formula; space group; case; theory; remark; result
MoSi4Ti3; Pmmm; -1.5% biaxial strain parallel to (001); DFT-PBEsol; -; "electronic density of states near the Fermi level (within about 0.2 eV) 0.594 states/eV per atom; strain energy per atom 3.412 meV/atom; mean in-plane stress σ∥ (positive = tensile) -2.329 GPa"
AsNiZr; Cmcm; -; SCAN+rVV10; -; electronic density of states near the Fermi level (within about 0.2 eV) 0.662 states/eV per atom
Cu4NiPt2Rh; I4/mmm; under biaxial strain of -1.5% in the (001) plane, other dimensions fixed; DFT (LDA); -; electronic density of states near the Fermi level (within about 0.2 eV) 1.312 states/eV per atom
Cs2KTiF6; Fm-3m; -; DFT-r2SCAN; doubtful: the cells may be in different spin or electronic states, so their differences needn't come from the stated change; electronic density of states near the Fermi level (within about 0.2 eV) 0.827 states/eV per atom